Relaxed structures from a DFT study of randomly placed Cl atoms on Ru sites in Ru (P63/mmc); 3.1 per 100 lattice sites

They can include metastable forms, forms that only their symmetry keeps from distorting, and reference structures, such as a clean host or a free molecule. Many lattices were held, and may come from another functional. Learned potentials proposed many of the starting structures, and made any amorphous part.

A periodic cell (6 Cl and 186 Ru atoms), relaxed in PBEsol with the lattice free:
192
Lattice="5.3895 -9.3303 -8.505 10.7711 0.0041 8.4957 -5.3909 -9.3248 8.498" pbc="T T T"
Ru 5.404 -10.882 -5.356
Ru 6.746 -8.547 -5.368
Ru 4.051 -8.565 -5.327
Ru 5.362 -7.776 -3.254
Ru 5.36 -12.491 -3.192
Ru 2.688 -12.446 -3.204
Ru 3.978 -10.12 -3.213
Ru 9.507 -10.101 -3.21
Ru 2.691 -7.781 -3.22
Ru 8.109 -7.761 -3.228
Ru 4.056 -5.468 -3.205
Cl 6.709 -9.93 -2.671
Cl 1.342 -3.91 -1.544
Ru 2.696 -15.542 -1.079
Ru 1.341 -13.227 -1.07
Ru 4.038 -13.214 -1.058
Ru 6.732 -13.217 -1.08
Ru 2.691 -10.902 -1.068
Ru 8.145 -10.926 -1.051
Ru 10.788 -10.897 -1.067
Ru 1.369 -8.557 -1.118
Ru 3.957 -8.579 -1.093
Ru 9.506 -8.585 -1.089
Ru 12.113 -8.534 -1.055
Ru 2.727 -6.289 -1.06
Ru 5.352 -6.19 -1.079
Ru 8.14 -6.172 -1.07
Ru 4.105 -3.899 -1.072
Ru 5.33 -10.933 -1.048
Cl 6.757 -8.046 -0.668
Ru 0 -17.095 1.047
Ru 2.693 -17.093 1.039
Ru 4.041 -14.771 1.044
Ru 1.37 -10.162 1.046
Ru 1.382 -5.368 1.037
Ru 5.397 -3.172 1.035
Ru 1.35 -14.771 1.062
Ru 6.737 -14.771 1.055
Ru 0.003 -12.446 1.054
Ru 2.683 -12.43 1.056
Ru 5.388 -12.446 1.067
Ru 8.082 -12.442 1.061
Ru 10.768 -12.439 1.073
Ru 4.038 -10.115 1.06
Ru 6.736 -10.14 1.09
Ru 9.433 -10.117 1.056
Ru 12.116 -10.101 1.064
Ru 14.805 -10.095 1.061
Ru 2.741 -7.789 1.066
Ru 5.319 -7.768 1.112
Ru 8.15 -7.761 1.111
Ru 10.778 -7.776 1.067
Ru 13.478 -7.769 1.052
Ru 6.747 -5.452 1.055
Ru 4.022 -5.426 1.052
Ru 9.444 -5.437 1.05
Ru -0.022 -3.109 1.107
Ru 2.694 -3.109 1.123
Ru 1.344 -0.781 1.068
Cl 0.016 -7.802 1.564
Cl 5.374 -1.559 2.68
Ru 9.466 -3.9 3.14
Ru 4.003 -17.813 3.183
Ru 2.701 -15.551 3.164
Ru 8.075 -15.558 3.18
Ru -0.005 -15.541 3.16
Ru 5.39 -15.534 3.177
Ru -1.341 -13.222 3.175
Ru 1.347 -13.218 3.181
Ru 4.038 -13.218 3.174
Ru 6.737 -13.217 3.179
Ru 9.427 -13.214 3.184
Ru 12.114 -13.219 3.191
Ru 0.002 -10.891 3.17
Ru 2.697 -10.891 3.195
Ru 5.386 -10.89 3.187
Ru 8.085 -10.886 3.192
Ru 10.773 -10.885 3.181
Ru 13.452 -10.885 3.172
Ru -1.407 -8.582 3.213
Ru 1.402 -8.589 3.226
Ru 4.032 -8.572 3.202
Ru 6.738 -8.565 3.182
Ru 9.444 -8.568 3.189
Ru 12.12 -8.553 3.17
Ru 0.002 -6.154 3.202
Ru 2.694 -6.205 3.17
Ru 5.38 -6.218 3.198
Ru 8.088 -6.205 3.217
Ru 10.777 -6.23 3.174
Ru 13.472 -6.221 3.17
Ru 6.756 -4.002 3.161
Ru -1.366 -3.885 3.187
Ru 1.338 -3.879 3.185
Ru 4.012 -3.939 3.202
Ru 2.612 -1.549 3.217
Cl 7.587 -2.82 4.958
Ru 5.402 -17.099 5.295
Ru 8.092 -17.093 5.318
Ru 1.349 -14.792 5.288
Ru 4.034 -14.772 5.294
Ru 6.739 -14.76 5.308
Ru 9.426 -14.762 5.298
Ru 12.122 -14.77 5.305
Ru -2.656 -12.414 5.27
Ru 0.004 -12.441 5.292
Ru 2.7 -12.444 5.303
Ru 5.386 -12.441 5.304
Ru 8.082 -12.442 5.303
Ru 10.768 -12.44 5.31
Ru -1.341 -10.114 5.3
Ru 1.348 -10.117 5.315
Ru 4.046 -10.119 5.309
Ru 6.729 -10.116 5.302
Ru 9.422 -10.119 5.304
Ru 12.133 -10.118 5.297
Ru -2.696 -7.767 5.307
Ru -0.006 -7.773 5.314
Ru 2.693 -7.782 5.321
Ru 5.387 -7.771 5.309
Ru 8.089 -7.789 5.303
Ru 10.762 -7.776 5.322
Ru 1.341 -5.45 5.321
Ru 6.719 -5.529 5.334
Ru 9.451 -5.469 5.339
Ru 12.117 -5.511 5.269
Ru -1.342 -5.423 5.311
Ru 4.024 -5.435 5.326
Ru 2.716 -3.169 5.305
Ru 10.737 -3.083 5.28
Ru 5.315 -3.155 5.391
Ru 6.71 -0.683 5.369
Ru 9.438 -17.883 7.441
Ru 5.388 -15.543 7.425
Ru 8.087 -15.536 7.427
Ru 10.773 -15.537 7.417
Ru 1.332 -13.206 7.419
Ru 4.049 -13.217 7.418
Ru 6.739 -13.215 7.429
Ru 9.426 -13.213 7.421
Ru -0.005 -10.885 7.432
Ru 2.706 -10.885 7.426
Ru 5.392 -10.885 7.427
Ru 8.076 -10.888 7.418
Ru 10.764 -10.871 7.424
Ru -2.669 -10.83 7.441
Ru -1.357 -8.564 7.434
Ru 6.725 -8.562 7.421
Ru -4.042 -8.542 7.434
Ru 1.349 -8.545 7.424
Ru 4.045 -8.549 7.431
Ru 9.427 -8.544 7.402
Ru -0.003 -6.216 7.445
Ru 2.69 -6.224 7.449
Ru 5.37 -6.231 7.44
Ru 8.086 -6.223 7.437
Ru 9.332 -3.871 7.416
Ru 10.737 -1.503 7.441
Ru 10.739 -6.293 7.464
Ru 4.018 -3.892 7.466
Ru 6.75 -3.922 7.491
Ru 8.106 -1.537 7.494
Ru 6.736 -14.771 9.541
Ru 9.423 -14.769 9.54
Ru 5.388 -12.433 9.538
Ru 8.089 -12.418 9.545
Ru 9.399 -10.157 9.534
Ru -1.405 -10.064 9.542
Ru 1.405 -10.067 9.527
Ru 4.055 -10.097 9.532
Ru 2.697 -7.766 9.547
Ru 8.015 -7.769 9.54
Ru 9.391 -5.368 9.53
Ru 2.707 -12.443 9.553
Ru 6.745 -10.104 9.554
Ru 0.001 -7.763 9.556
Ru 5.407 -7.776 9.558
Ru 4.035 -5.444 9.571
Ru 6.722 -5.441 9.564
Ru 8.077 -3.109 9.554
Ru 6.739 -13.219 11.664
Ru 5.377 -10.877 11.68
Ru 8.082 -10.882 11.679
Ru 2.792 -10.836 11.652
Ru 1.372 -8.476 11.681
Ru 4.038 -8.539 11.67
Ru 6.733 -8.547 11.681
Ru 5.389 -6.21 11.692
Ru 8.078 -6.213 11.666
Ru 6.737 -10.101 13.823
Ru 4.098 -10.046 13.812
Ru 5.378 -7.772 13.796

A periodic cell (6 Cl and 186 Ru atoms), relaxed in PBEsol with the lattice free:
192
Lattice="-8.0739 9.3232 -4.2497 -2.687 4.6693 12.7582 10.7682 9.3293 0.0077" pbc="T T T"
Ru -6.732 8.545 -3.194
Ru -5.379 10.867 -3.197
Ru -2.701 10.892 -3.187
Ru -4.009 13.143 -3.197
Ru -1.347 13.216 -3.183
Ru -0.009 15.531 -3.181
Ru 2.692 15.548 -3.19
Ru 1.357 17.872 -3.18
Cl 2.538 7.297 -1.19
Ru -1.36 5.43 -1.082
Ru 1.288 5.351 -1.091
Ru -4.034 5.454 -1.077
Ru -5.38 7.774 -1.08
Ru -2.661 7.779 -1.085
Ru -0.038 7.775 -1.055
Ru -6.721 10.116 -1.074
Ru -4.038 10.114 -1.071
Ru -1.34 10.1 -1.067
Ru 1.328 10.17 -1.064
Ru -5.377 12.43 -1.072
Ru -2.685 12.439 -1.059
Ru 0 12.423 -1.061
Ru 2.68 12.449 -1.063
Ru 5.39 12.437 -1.053
Ru 8.082 12.432 -1.081
Ru 1.349 14.772 -1.08
Ru 4.04 14.787 -1.07
Ru 0.007 17.111 -1.091
Ru 2.697 17.09 -1.076
Ru 6.736 10.108 -1.045
Ru 4.038 10.213 -1.018
Ru -1.339 14.778 -1.044
Ru -0.057 6.227 1.043
Ru -6.806 8.585 1.021
Ru -3.974 8.584 1.018
Ru 3.98 13.257 1.026
Ru 6.799 13.26 1.021
Ru 0.026 15.499 1.048
Ru 0 1.569 1.058
Ru 1.326 3.818 1.054
Ru -1.338 3.891 1.056
Ru -2.67 6.221 1.067
Ru 5.447 6.216 1.052
Ru -1.348 8.564 1.068
Ru 1.314 8.636 1.081
Ru 4.064 8.612 1.086
Ru 6.754 8.564 1.11
Ru 5.389 10.818 1.075
Ru -8.07 10.889 1.06
Ru -5.378 10.884 1.073
Ru -2.694 10.892 1.056
Ru 0.004 10.884 1.072
Ru 2.681 10.879 1.076
Ru 8.076 10.881 1.095
Ru -6.727 13.21 1.07
Ru -4.032 13.224 1.072
Ru -1.345 13.216 1.063
Ru 1.33 13.243 1.078
Ru -2.714 15.494 1.062
Ru 5.389 15.498 1.058
Ru 2.686 15.551 1.068
Ru 1.392 17.893 1.05
Cl 2.684 6.293 1.559
Cl -1.353 17.853 1.597
Cl -5.379 7.851 2.673
Cl 5.408 12.502 2.685
Ru -0.013 3.113 3.189
Ru -1.333 5.442 3.202
Ru 1.3 5.417 3.21
Ru 4.081 5.408 3.199
Ru -3.996 5.452 3.229
Ru -2.633 7.759 3.21
Ru -0.017 7.779 3.193
Ru 5.387 7.777 3.16
Ru 2.693 7.859 3.225
Ru -1.354 10.107 3.192
Ru 1.336 10.12 3.211
Ru 4.014 10.067 3.234
Ru 6.779 10.052 3.229
Ru 9.42 10.106 3.195
Ru -6.752 10.159 3.209
Ru -4.006 10.157 3.204
Ru -8.063 12.422 3.196
Ru -5.382 12.436 3.193
Ru -2.699 12.425 3.193
Ru 0.014 12.447 3.203
Ru 2.635 12.451 3.207
Ru 8.132 12.467 3.203
Ru -4.033 14.764 3.204
Ru -1.347 14.77 3.197
Ru 1.342 14.763 3.208
Ru 3.997 14.767 3.245
Ru -2.745 17.059 3.242
Ru 0.079 17.075 3.236
Ru 2.651 17.084 3.217
Ru 1.36 19.434 3.196
Ru -1.347 3.891 5.342
Ru -2.695 6.236 5.326
Ru 0.001 6.225 5.328
Ru 2.69 6.224 5.323
Ru -4.044 8.548 5.348
Ru 3.988 8.546 5.328
Ru -1.342 8.553 5.322
Ru 1.352 8.55 5.336
Ru -8.075 10.889 5.329
Ru -5.382 10.868 5.312
Ru -2.69 10.886 5.329
Ru -0.008 10.881 5.325
Ru 2.693 10.9 5.311
Ru 5.352 10.947 5.314
Ru 8.114 10.958 5.311
Ru -9.408 13.215 5.324
Ru -6.728 13.213 5.321
Ru -4.038 13.21 5.321
Ru -1.347 13.213 5.312
Ru -5.38 15.533 5.32
Ru -2.688 15.53 5.334
Ru -0.006 15.544 5.34
Ru 2.703 15.56 5.33
Ru -4.039 17.888 5.328
Ru -1.341 17.875 5.333
Ru 1.349 17.891 5.34
Ru 0.012 20.212 5.324
Ru 1.334 13.216 5.352
Ru 4.045 13.189 5.364
Ru 6.746 13.215 5.379
Ru 5.381 15.541 5.351
Ru 4.047 17.879 5.36
Ru 1.34 5.445 7.449
Ru -1.341 5.454 7.446
Ru -5.385 7.771 7.425
Ru -2.695 7.77 7.444
Ru 2.689 7.768 7.447
Ru -6.726 10.105 7.446
Ru -4.042 10.104 7.442
Ru -1.361 10.094 7.423
Ru 1.348 10.11 7.447
Ru 4.056 10.107 7.427
Ru -8.065 12.442 7.444
Ru -5.381 12.437 7.443
Ru -2.694 12.429 7.43
Ru -0.005 12.429 7.417
Ru 2.682 12.425 7.42
Ru 5.392 12.441 7.434
Ru -6.719 14.763 7.439
Ru -4.038 14.764 7.441
Ru 1.34 14.772 7.404
Ru -5.38 17.097 7.433
Ru -2.683 17.09 7.444
Ru 0.002 17.11 7.445
Ru 2.701 17.114 7.448
Ru -0.003 7.766 7.456
Ru 6.735 10.177 7.478
Ru 8.083 12.452 7.47
Ru -1.336 14.757 7.454
Ru 4.026 14.765 7.455
Ru 6.736 14.776 7.459
Ru -1.333 19.436 7.457
Ru 1.35 19.44 7.455
Ru 0.011 21.765 7.45
Ru -0.015 10.805 9.514
Ru 2.721 10.817 9.545
Ru -5.386 10.884 9.548
Ru -2.692 6.212 9.56
Ru 0.001 6.208 9.572
Ru -4.039 8.548 9.566
Ru -1.35 8.542 9.55
Ru 1.349 8.532 9.56
Ru -8.068 10.888 9.56
Ru -2.693 10.894 9.553
Ru 5.385 10.89 9.575
Ru -6.716 13.215 9.566
Ru -4.01 13.216 9.555
Ru -1.373 13.24 9.551
Ru 4.095 13.206 9.576
Ru 6.722 13.218 9.587
Ru -2.697 15.544 9.563
Ru 5.398 15.55 9.563
Ru -0.054 15.604 9.565
Ru 2.714 15.599 9.552
Ru -1.331 17.872 9.577
Ru 1.346 17.886 9.569
Ru 4.039 17.88 9.574
Cl 1.699 13.462 9.93
Ru -1.347 5.442 11.691
Ru -2.692 7.759 11.681
Ru 0.002 7.773 11.701
Ru 1.396 10.061 11.655
Ru 4.053 10.1 11.707
Ru 2.787 12.404 11.747
Ru 5.39 12.443 11.701
Ru 6.733 14.763 11.719

A periodic cell (6 Cl and 186 Ru atoms), relaxed in PBEsol with the lattice free:
192
Lattice="1.355 -2.3307 12.758 -12.1229 -6.9908 -0.0073 6.7395 -11.6634 -4.2506" pbc="T T T"
Ru -5.37 -17.082 -3.228
Ru -2.696 -17.096 -3.19
Ru -4.04 -14.758 -3.19
Ru -1.36 -14.759 -3.195
Ru 1.343 -14.786 -3.183
Ru -0.023 -12.427 -3.216
Ru 2.639 -12.405 -3.206
Ru 5.447 -12.406 -3.219
Ru 4.04 -10.092 -3.173
Cl 4.067 -13.207 -1.566
Ru -4.031 -17.872 -1.075
Ru -0.034 -15.579 -1.103
Ru -5.395 -15.539 -1.054
Ru -2.698 -15.536 -1.078
Ru -6.739 -13.208 -1.069
Ru -4.048 -13.211 -1.071
Ru -1.348 -13.212 -1.062
Ru 1.229 -13.182 -1.089
Ru -8.088 -10.88 -1.069
Ru -5.401 -10.89 -1.086
Ru -2.711 -10.867 -1.078
Ru -0.011 -10.881 -1.078
Ru 2.61 -10.801 -1.09
Ru 5.473 -10.823 -1.094
Ru -6.754 -8.555 -1.089
Ru -1.369 -8.551 -1.105
Ru -4.043 -8.549 -1.101
Ru 1.359 -8.549 -1.054
Ru 4.045 -8.507 -1.101
Ru -2.715 -6.221 -1.102
Ru -0.015 -6.218 -1.067
Ru 2.689 -6.212 -1.059
Ru 1.342 -3.888 -1.054
Cl 1.862 -14.506 0.741
Cl 4.097 -10.658 0.732
Ru -4.055 -10.194 1.01
Ru -6.742 -10.103 1.044
Ru -8.078 -7.776 1.047
Ru -5.476 -7.738 1.008
Ru -6.749 -5.438 1.046
Ru -4.103 -5.407 1.034
Ru -1.329 -5.394 1.045
Ru -2.695 -3.169 1.028
Ru -5.303 -17.069 1.061
Ru -2.697 -17.096 1.058
Ru -4.018 -14.764 1.063
Ru -1.359 -14.773 1.07
Ru -6.726 -14.743 1.076
Ru 5.468 -12.494 1.131
Ru -8.082 -12.438 1.062
Ru -5.403 -12.447 1.052
Ru -2.704 -12.439 1.057
Ru -0.069 -12.381 1.084
Ru -1.322 -10.186 1.07
Ru -9.431 -10.101 1.058
Ru 1.27 -10.075 1.082
Ru -10.766 -7.769 1.056
Ru 0.052 -7.775 1.061
Ru 2.683 -7.748 1.076
Ru 1.368 -5.454 1.066
Ru 0.003 -3.119 1.076
Ru 2.621 -12.385 1.179
Cl -2.287 -7.565 1.429
Cl -4.429 -8.777 2.823
Ru -1.339 -17.873 3.208
Ru -4.025 -17.81 3.173
Ru -5.393 -15.537 3.181
Ru -2.689 -15.544 3.191
Ru 0.016 -15.538 3.211
Ru -6.73 -13.197 3.195
Ru -4.036 -13.212 3.202
Ru -1.351 -13.211 3.198
Ru 4.035 -13.207 3.204
Ru 6.704 -13.249 3.195
Ru -8.082 -10.885 3.19
Ru -5.399 -10.933 3.2
Ru -2.645 -10.93 3.208
Ru -0.001 -10.881 3.219
Ru 4.046 -8.558 3.215
Ru -9.426 -8.546 3.185
Ru -6.782 -8.534 3.199
Ru 1.364 -8.547 3.211
Ru -8.074 -6.215 3.192
Ru 0 -6.209 3.216
Ru 2.712 -6.22 3.203
Ru -5.424 -6.122 3.194
Ru -2.679 -6.139 3.241
Ru -4.051 -3.967 3.173
Ru -1.288 -3.946 3.216
Ru 1.362 -3.89 3.195
Ru 0.073 -1.57 3.19
Ru 2.688 -15.566 3.25
Ru 1.312 -13.219 3.272
Ru 2.687 -10.85 3.273
Ru 5.411 -10.872 3.262
Ru -1.258 -8.588 3.268
Cl -4.002 -19.424 4.83
Ru 0.008 -17.092 5.327
Ru -5.414 -17.048 5.338
Ru -2.652 -17.041 5.336
Ru -6.722 -14.772 5.32
Ru -4.037 -14.768 5.32
Ru -1.349 -14.779 5.326
Ru 1.343 -14.773 5.31
Ru 4.048 -14.769 5.336
Ru -8.073 -12.432 5.315
Ru -5.385 -12.434 5.324
Ru -2.689 -12.437 5.329
Ru -0.002 -12.43 5.337
Ru 2.713 -12.438 5.338
Ru -9.413 -10.109 5.314
Ru -6.719 -10.1 5.315
Ru -1.349 -10.112 5.346
Ru 1.347 -10.101 5.341
Ru 4.047 -10.093 5.316
Ru -10.766 -7.771 5.322
Ru -8.063 -7.752 5.316
Ru 2.706 -7.768 5.332
Ru -4.017 -5.528 5.348
Ru -6.75 -5.445 5.338
Ru 1.366 -5.446 5.334
Ru 0.012 -3.107 5.32
Ru 5.334 -12.437 5.352
Ru -4.021 -10.108 5.364
Ru -5.378 -7.761 5.363
Ru -2.689 -7.758 5.369
Ru 0.032 -7.771 5.352
Ru -1.323 -5.442 5.358
Ru -2.601 -3.148 5.396
Ru -1.354 -17.881 7.441
Ru -5.386 -15.531 7.446
Ru 0.005 -15.546 7.45
Ru 2.686 -15.547 7.448
Ru -6.73 -13.213 7.444
Ru -4.037 -13.21 7.442
Ru -1.343 -13.215 7.446
Ru 1.348 -13.211 7.445
Ru 4.036 -13.21 7.443
Ru -8.065 -10.881 7.437
Ru -5.382 -10.88 7.446
Ru -2.689 -10.881 7.449
Ru 5.403 -10.888 7.447
Ru -9.36 -8.582 7.411
Ru -6.725 -8.549 7.443
Ru -4.032 -8.544 7.447
Ru -5.393 -6.203 7.44
Ru 2.708 -6.221 7.448
Ru -4.036 -17.866 7.473
Ru -2.69 -15.532 7.456
Ru 6.748 -13.203 7.478
Ru 0.003 -10.878 7.457
Ru 2.7 -10.875 7.459
Ru -1.336 -8.555 7.458
Ru 1.361 -8.55 7.46
Ru 4.048 -8.542 7.456
Ru -2.681 -6.226 7.467
Ru 0.016 -6.22 7.452
Ru -1.332 -3.892 7.472
Ru 1.361 -3.893 7.459
Ru -5.38 -17.089 9.564
Ru -6.733 -14.764 9.574
Ru -4.039 -14.768 9.561
Ru -1.348 -14.766 9.576
Ru -8.081 -12.421 9.567
Ru -5.385 -12.439 9.565
Ru -2.695 -12.432 9.563
Ru 0 -12.43 9.571
Ru 2.682 -12.421 9.561
Ru -9.4 -10.159 9.578
Ru -6.736 -10.099 9.556
Ru -4.038 -10.103 9.561
Ru -1.348 -10.103 9.577
Ru 1.352 -10.094 9.577
Ru 4.044 -10.096 9.554
Ru -8.019 -7.764 9.584
Ru -5.402 -7.768 9.566
Ru -2.689 -7.771 9.569
Ru 0.004 -7.771 9.572
Ru 2.696 -7.774 9.581
Ru -4.035 -5.444 9.568
Ru -1.337 -5.432 9.581
Ru 1.357 -5.447 9.575
Ru -0.018 -3.167 9.585
Ru -8.075 -10.881 11.695
Ru -9.418 -8.548 11.723
Ru -6.731 -8.548 11.696
Ru -4.041 -8.544 11.673
Ru -5.389 -6.212 11.685
Ru -2.698 -6.214 11.69
Ru 0.016 -6.211 11.691
Ru -1.346 -3.884 11.704
Ru 1.364 -3.875 11.693
